## amorphous In-Ga-Zn oxide (In:Ga:Zn = 4:1:1), In atom (neighbours O at 2.03, 2.08, 2.09 and 2.10 Å; nearest metal In at 3.13 Å; 2.41 Å from the defect) at an O vacancy (charge +2; the missing O was bonded to 4 In; nearest metals In at 2.2 Å, In at 2.4 Å, In at 2.5 Å, In at 2.7 Å and In at 3.6 Å)
LAK ΔSCF on r²SCAN geometries results
remark: not checked against measurements; a learned potential made the glass; without the cell's charged background, about 0.2 eV higher per unit of positive charge
In 3d binding energy relative to the average for indium in the defect-free film: 0.76 eV

## amorphous In-Zn oxide (In:Zn = 1:2), In atom (with a share of the trapped electrons; neighbours O at 2.22, 2.23 and 2.26 Å; nearest metal Zn at 2.87 Å; 4.03 Å from the defect) at an O vacancy holding one H (charge -1; as H on metal; the missing O was bonded to 4 Zn; nearest metals Zn at 1.7 Å, Zn at 1.8 Å, Zn at 2.3 Å, Zn at 3.2 Å and Zn at 3.4 Å)
LAK ΔSCF on r²SCAN geometries results
remark: not checked against measurements; a learned potential made the glass; it may ionize in a larger cell; metals trap two of the electrons, and in HSE06 such forms are almost never as stable as charge +1; includes a lasting rearrangement of the glass; without the cell's charged background, about 0.2 eV higher per unit of positive charge
In 3d binding energy relative to the average for indium in the defect-free film: -0.27 eV

## amorphous oxide of In and Zn in the atomic ratio 2:1, In atom (neighbours O at 2.10, 2.13, 2.16, 2.16, 2.22 and 2.54 Å; nearest metal In at 3.13 Å; 2.95 Å from the defect) at interstitial H (charge +1; as a hydroxyl; nearest metals In at 2.6 Å, Zn at 2.6 Å, In at 2.7 Å, In at 2.7 Å and In at 3.0 Å)
LAK ΔSCF on r²SCAN geometries results
remark: not checked against measurements; a learned potential made the glass; includes a lasting rearrangement of the glass; without the cell's charged background, about 0.2 eV higher per unit of positive charge
In 3d binding energy relative to the average for indium in the defect-free film: -0.03 eV

## amorphous form of In2O3, random atom, without defects
HSE06 ΔSCF on r²SCAN geometries results
remark: not checked against measurements; a learned potential made the glass
mean In 3d core-level binding-energy shift over 14 sites (relative to the In mean in the defect-free film): 0.01 eV
ΔBE(In 3d) relative to the In mean in the defect-free film (min of 14 sites): -0.30 eV
In 3d core-level shift (CLS) from the mean In 3d BE of the defect-free film, maximum across 14 sites: 0.37 eV
1σ width of the In 3d core-level shift (CLS) distribution for 14 sites: 0.19 eV
mean O 1s core-level binding-energy shift over 56 sites (relative to the O mean in the defect-free film): 0.02 eV
ΔBE(O 1s) relative to the O mean in the defect-free film (min of 56 sites): -0.62 eV

## amorphous In-Ga oxide (In:Ga = 1:5), In atom (neighbours O at 2.11, 2.14, 2.14, 2.16, 2.17 and 2.35 Å; nearest metal Ga at 3.10 Å), defect-free, quenched sample 4
r²SCAN ΔSCF results
remark: not checked against measurements; a learned potential made the glass
In 3d binding energy relative to the average for indium in the defect-free film: -0.51 eV

## amorphous In-Zn oxide (In:Zn = 1:1), In atom (with a share of the trapped electrons; neighbours O at 2.16, 2.18, 2.23, 2.24 and 2.25 Å; nearest metal Zn at 2.92 Å; 1.94 Å from the defect) at an O vacancy with one H 3.4 Å away (charge -1; as H on metal; the missing O was bonded to 3 In and 1 Zn; the metals nearest to the vacant site are Zn at 1.6 Å, In at 1.9 Å, In at 1.9 Å, In at 2.8 Å and In at 3.4 Å)
LAK ΔSCF on r²SCAN geometries results
remark: not checked against measurements; a learned potential made the glass; it may ionize in a larger cell; metals trap two of the electrons, and in HSE06 such forms are almost never as stable as charge +1; without the cell's charged background, about 0.2 eV higher per unit of positive charge
In 3d binding energy relative to the average for indium in the defect-free film: -0.74 eV

## amorphous InGaZnO_x (In/Ga/Zn molar ratio 2/1/2), In atom (with a share of the trapped electrons; neighbours O at 2.11, 2.13, 2.14 and 2.39 Å; nearest metal Ga at 3.00 Å; 1.9 Å from the defect) at an O vacancy (charge 0; the missing O was bonded to 2 In and 2 Ga; nearest metals In at 1.9 Å, Ga at 2.1 Å, Ga at 2.2 Å, In at 2.4 Å and Zn at 2.9 Å)
HSE06 ΔSCF on r²SCAN geometries results
remark: not checked against measurements; a learned potential made the glass; it may ionize in a larger cell
In 3d binding energy relative to the average for indium in the defect-free film: -1.06 eV

## amorphous In-Ga-Zn oxide (In:Ga:Zn = 5:1:6), In atom (neighbours O at 2.08, 2.08, 2.11, 2.12 and 2.25 Å; nearest metal Zn at 3.07 Å; 2.55 Å from the defect) at interstitial H (charge +1; as a hydroxyl; nearest metals In at 2.5 Å, In at 2.6 Å, In at 2.7 Å, Ga at 2.7 Å and Zn at 3.0 Å)
HSE06 ΔSCF on r²SCAN geometries results
remark: not checked against measurements; a learned potential made the glass; without the cell's charged background, about 0.2 eV higher per unit of positive charge
In 3d binding energy relative to the average for indium in the defect-free film: 0.36 eV

## a-HfO2 on a-InGaZn4O7, In atom (bonded to 6 O at 2.12 to 2.25 Å; 4.1 Å from the defect's centre; 4.1 Å into the amorphous InGaZn4O7 from the interface) at a Zn vacancy with added H (charge -1; 1.4 Å into the amorphous InGaZn4O7 from the interface) in a stack
HSE06 ΔSCF results
remark: atoms' shifts narrowly missed their lab check; one small model of the interface; includes a wider rearrangement of the stack; the passivant doesn't stay bonded at the defect
core-level shift (CLS) of In 3d from its mean binding energy inside the pristine (defect-free) amorphous InGaZn4O7: -0.54 eV

## amorphous InGaZnO_x (In/Ga/Zn molar ratio 2/1/3), In atom (with a share of the trapped electrons; neighbours O at 2.17, 2.25, 2.26 and 2.42 Å; nearest metal Zn at 2.65 Å; 3.68 Å from the defect) at an O vacancy holding one H (charge -1; as H on metal; the missing O was bonded to 3 In and 1 Zn; nearest metals In at 2.0 Å, In at 2.1 Å, Zn at 2.4 Å, Zn at 3.2 Å and Zn at 3.2 Å)
LAK ΔSCF on r²SCAN geometries results
remark: not checked against measurements; a learned potential made the glass; it may ionize in a larger cell; metals trap two of the electrons, and in HSE06 such forms are almost never as stable as charge +1; includes a lasting rearrangement of the glass; without the cell's charged background, about 0.2 eV higher per unit of positive charge
In 3d binding energy relative to the average for indium in the defect-free film: -0.61 eV

## amorphous InGaZnO4 generated with a cooling rate of 3 K/ps, In atom (neighbours O at 2.17, 2.17, 2.20, 2.23 and 2.34 Å; H at 1.93 Å; nearest metal Ga at 3.05 Å; 1.93 Å from the defect) at an O vacancy holding two H (charge +2; as one H on metal and a hydroxyl; the missing O was bonded to 2 In and 2 Zn; nearest metals In at 2.1 Å, In at 2.1 Å, Zn at 2.2 Å, Zn at 2.5 Å and Ga at 3.4 Å)
HSE06 ΔSCF on r²SCAN geometries results
remark: not checked against measurements; a learned potential made the glass; without the cell's charged background, about 0.2 eV higher per unit of positive charge
In 3d binding energy relative to the average for indium in the defect-free film: 0.57 eV